First-principles data

Formula, Space group, Method, Result
Ti6Co5Pd, Immm, r²SCAN, volume per atom 14 A^3/atom
Mn5B2P, I4/mcm, r²SCAN, local magnetic moment on B -0.16 Bohr magnetons; local magnetic moment on P -0.13 Bohr magnetons